Computed values

Pt8Sc in I4/mmm by r²SCAN+rVV10 → elongation of the equilibrium crystal shape 1.03, flatness of the equilibrium crystal habit 1, area fraction of the dominant facet family in the Wulff shape 51 %, mean specific surface energy of the Wulff polyhedron 2.25 J/m², energy of formation of a 5 nm nanocrystal -0.242 eV per atom, ECS sphericity 0.95
Se4Sn2Zr in Pbam, (100)-oriented surface by r²SCAN+rVV10 → surface energy 0.21 J/m²
BaO6Ta2 in P-31m, Ac on the Ba site by the study of a defect in HSE06 (with r²SCAN's lattice and size correction) → donor level below the CBM (HSE06) 1.03 eV, acceptor transition level of the defect above the valence band maximum (HSE06) 4.94 eV, HSE06-calculated depth ΔE of the deepest defect level from the closer of Ec and Ev 1.03 eV
B2O6SnZr in R-3 by HSE06 → theoretical minimum vertical gap between the valence and conduction bands 4.65 eV, theoretical band gap in the presence of spin-orbit coupling 4.54 eV
Ge4Se6Si in Cc, Ga on the Ge site by the study of a defect (r²SCAN+rVV10, against HSE06's band edges) → defect formation energy at mid-gap under the most favorable growth conditions 0.46 eV
GaZn3Zr2 in R-3m, (10-11)-oriented surface by r2SCAN → surface energy 1.71 J/m²
Cu2GeS2Te2Zn in P1, (011)-oriented surface by r2SCAN → surface energy 0.38 J/m²
KInTe2 in I4/mcm by r²SCAN+rVV10 → ρ_calc 4.98 g/cm³, crystal binding energy relative to isolated atoms 3.01 eV per atom
Ag5Ga3Mg2 in P4/mmm by r2SCAN → formation energy -0.05 eV per atom
BeGe2N4Zn in I-4 by r²SCAN+rVV10 → magnetic moment 0.00 μB/atom
CoTe7S7O29(SO3) in P1 by r²SCANh → theoretical bandgap 1.45 eV
Pu2Sn in P63/mmc, (10-12)-oriented surface by r2SCAN → E_vac − EF 3.37 eV
HoLiO8W2 in C2/c by r2SCAN → ρ_calc 7.96 g/cm³, signed distance to the hull of all other phases (positive above) -20 meV per atom
CuGaSSe in I212121, (011)-oriented surface by r2SCAN → surface energy 0.50 J/m²
Ba7Sr8MoO16 in C2/m by r2SCAN → mean atomic volume 18.7 Å3/atom
CsCl-type BePd by LDA → elastic shear modulus 39 GPa, Young's modulus (Y) 110 GPa
N3ScTi2 in C2/m, slab: large by RPBE → energy of oxygen adsorption with the revised Perdew–Burke–Ernzerhof (RPBE) functional -0.426 eV
InNZr2 MAX phase by r²SCAN+rVV10 → compression modulus 147 GPa
C2GaNb3 in P63/mmc by r²SCAN+rVV10 → formation energy -0.66 eV per atom
LaO9V3 in P21/m by HSE06 with spin-orbit coupling where it matters, over all directions → CBM effective mass 2.90 m₀
Sb4Sc5Se in I4/m, (001)-oriented surface by r²SCAN+rVV10 → E_vac − EF 3.96 eV
P2Ru3Sc3Si in P-62m by r2SCAN → ρ_calc 6.47 g/cm³, signed distance to the hull of all other phases (positive above) -78 meV per atom, crystal binding energy relative to isolated atoms 5.97 eV per atom, DOS at EF 0.27 per eV per atom
LiSnTe2 in C2/c by r2SCAN → magnetic moment 0.00 μB/atom
In3S6Sb in P21/m, neutral S vacancy defect, S-rich by r²SCAN+rVV10 → E_f 1.67 eV